Calculated properties

- CH3CH(CH3)NC(CH2)NC(CH2)CH3* → CH3C(CH2)NC(CH2)NC(CH3)CH3* + H*, Al/Cu-terminated η2-CuAl(001), axes b < c < a: harmonic transition-state theory on rev-vdW-DF2 (remark: this method missed its lab check on barriers) log10 k_fwd (s⁻¹) at 200 °C 0.9, log10 k_fwd (s⁻¹) at 300 °C 3.1, log10 k_fwd (s⁻¹) at 400 °C 4.6, log10(k_rev/s⁻¹) at 300 °C, per site at unit coverages 7.3
- cleavage of the In–P bond by HF in water for the In(OH)2(H2O)-PH2 cluster model of InP, pathway with the entering group first bound to the metal, at 1 M etchant with 2 more explicit waters: ωB97M-V/SMD//B3LYP-D4 (remark: this method missed its lab check; includes the metal's uptake of water; the metal may hold too few waters) relative free energy of the product complex (PC) at 25 °C, with the sum of the isolated reactants set to zero 2.1 kJ/mol
- rhenium-doped 2H-MoTe2 (P63/mmc) at a doping level of 2.6×10²⁰ atoms/cm³ (2% Mo-site substitution), bulk layered crystal, periodic array of neutral dopants, at the undoped r2SCAN+rVV10 lattice, a competing form, site symmetry -6m2: r2SCAN+rVV10 (remark: not checked against measurements) ΔE relative to the preferred form with site symmetry mm2 0.08 eV, mean NN distance d_NN of Re 2.693 Å, Re off-center displacement 0.00 Å, supercell magnetic moment per dopant atom 0.60 μ_B
- perovskite-type SrTiO3 in which barium replaces 4 of the strontium atoms in 8 formula units, one quasi-random cell, (111) film at 0% biaxial strain, space group Cc: r2SCAN+rVV10 (remark: not checked against measurements; for one orientation of the dopants) average length of the bonds to strontium 2.764 Å, shortest bond distance involving strontium 2.676 Å, CN_eff(Sr) 11.8, maximum Sr displacement from the ideal position 0.10 Å, average length of the bonds to barium 2.814 Å, shortest bond distance involving barium 2.742 Å
- wurtzite GaN with 4.17% Be and 4.17% Zr on the cation sublattice, cell relaxed to zero stress, single Ga44Be2Zr2N48 SQS, all units switched together via the layered hexagonal phase: LDA (remark: not checked against measurements) switching barrier E_b 423.6 meV per formula unit, ΔE(reversed − initial), same dopant site occupancy -1.4 meV per formula unit, spontaneous polarization P_s (half the switched charge along c) 135.2 μC cm⁻²
- amorphous SiO2 with 4.1×10¹⁴ F atoms/cm², etch step (*O)SiF3 + CF3(g) → *OCF3 + SiF3(g) (CF3• breaking the last Si-O back bond, from the O side; once the site has reacted with 1 HF), initial Si site coordination: 3 F at 1.56/1.56/1.57 Å + 1 O at 1.60 Å, A_cell = 1.45 nm²: rev-vdW-DF2//r2SCAN+rVV10 (remark: r2SCAN+rVV10 missed its lab check on barriers; includes a rearrangement after desorption; one patch of a glass that a learned potential made; one site of one small amorphous model; semilocal DFT tends to lower or remove radicals' barriers; the surface is metastable, as it has a lower form) overall energy barrier, desorption included (largest energy rise from any state to any later state) 2.09 eV
- amorphous Ga-Zn-O with Ga:Zn = 1:1, O atom (bonded to 3 Ga at 1.87 to 1.95 Å), sample 5, generated by quenching, no defect introduced: r2SCAN with semicore states (remark: such values missed their lab check; a learned potential made the glass) ¹⁷O quadrupolar coupling constant C_Q 5.70 MHz
- amorphous ZrO2 between TiN(001) electrodes with 5.2 more O per nm², O atom (bonded to 1 Ti at 1.87 Å and 2 Zr at 2.12 to 2.22 Å; 2.8 Å from the defect's centre; 1.9 Å into the amorphous ZrO2 from the electrode's outer plane) at F on O's site (1.9 Å into the amorphous ZrO2 from the electrode's outer plane) in a stack: r2SCAN ΔSCF (remark: atoms' shifts narrowly missed their lab check; one small model of the interface) XPS binding-energy shift of O 1s from the same atom's defect-free value 0.14 eV
- N diffusion along the coincidence interface of Ru(0001) with Ti(0001), CSL-type match of 16:13 surface cells, in-plane rotation 13.9°, Ti strain 2.2% and 2.2%: PBEsol (remark: the same calculation in r2SCAN missed its lab check; an idealized interface; the defect probably lies lower away from the interface) interstitial nitrogen energy relative to the most stable nitrogen state there 0.00 eV
- Si(100)-(2×1), with one OH and one H on each dimer, and every OH on the same side of the row, band of the bend of SiH bonded to three Si (4 modes per cell) at the reacting site after the step O-H* + O-MoO2Cl* → (O)2MoO2* + HCl (earlier: MoO2Cl2 binds at O-H and loses Cl as HCl), 1.2 nm² cell: r2SCAN+rVV10 (remark: the product may have lower forms) harmonic vibrational frequency of the band's lowest mode 605 1/cm, ω_harm (highest mode of the band) 627 1/cm
- ScAl (space group Pm-3m), Hf incorporated on the Al sublattice (Hf_Al): r2SCAN net Bader charge of hafnium -0.19 e, Hf site moment, m(Hf) 0.74 μ_B, relaxation volume 12.3 Å³, d_min(Hf-Sc) 2.98 Å, d_min(Hf-Al) 3.23 Å
- amorphous In-Zn-O with In:Zn = 1:2, O atom (bonded to 4 Zn; 3.13 Å from the defect) at an O vacancy holding one H (charge +1; as H on metal; the missing O was bonded to 1 In and 3 Zn; nearest metals Zn at 1.7 Å, In at 1.9 Å, Zn at 2.2 Å, Zn at 2.7 Å and In at 3.3 Å): HSE06 on r2SCAN geometries (remark: such values missed their lab check; a learned potential made the glass; the sign means little, as η is near 1) ¹⁷O quadrupolar coupling constant C_Q 2.46 MHz
- gas-phase ion-pair formation e⁻ + GaCl2(hmds) → GaCl2⁻ + hmds⁺ (rearranged) + e⁻, hmds: bis(trimethylsilyl)amido: B2GP-PLYP-D3(BJ)//ωB97X-D3(BJ) (remark: not checked against measurements) reaction threshold energy from thermochemistry at 0 K 6.63 eV
- θ-Al2O3 (space group C2/m), Mg on Al's site next to N on O's site, charge +1, spin 1/2, on the O site with 3 Al at a mean 1.83 Å and the Al site with 6 O at a mean 1.93 Å, about C1 symmetry, nucleus: N with 1 O at 1.38 Å and 2 Al at 1.91 to 2.10 Å, part of the defect and with the most spin: HSE06 ¹⁴N isotropic hyperfine coupling constant 30.4 MHz, ¹⁴N dipolar HFCC A_dip (A∥ = A_iso + 2A_dip) 37.8 MHz, C_Q(¹⁴N) -6.85 MHz, EFG asymmetry parameter η 0.62, spin density integrated over the atom's Voronoi cell 0.716 electrons, site-projected net spin of s character (PAW sphere) 0.020 electrons
- the reaction SiF2I2* → SiFI2* + F* on Si/Ti-terminated Ti5Si3(0001): rev-vdW-DF2 (remark: this method missed its lab check; the program warned about an electronic state; the barrier may be too low, as DFT didn't follow the whole path; it probably has a faster way to split) E_TS relative to the gas-phase reactant -2.44 eV
- wurtzite AlN (space group P63mc), Zr on Al's site, charge -1, spin 1, about C3v symmetry, nucleus: N with 3 Al at 1.83 to 1.86 Å and 1 Zr at 2.14 Å, 2.14 Å from the atom with the most spin, mean of 3 alike: DD-PBE0 on HSE06 geometries ¹⁴N isotropic hyperfine coupling constant -0.62 MHz, ¹⁴N dipolar HFCC A_dip (A∥ = A_iso + 2A_dip) 1.04 MHz, C_Q(¹⁴N) -0.80 MHz, spin density integrated over the atom's Voronoi cell 0.077 electrons